Calculated properties

Compound & Case & Theory & Remark & E − 0.5 E(perovskite CaTiO3) − 0.5 E(perovskite CaZrO3) [meV per formula unit] \\
\hline
perovskite CaTiO3 with 4 Zr for Ti in 8 formula units & one quasi-random cell, stress-free & r²SCAN+rVV10 & not checked against measurements & 91.4 \\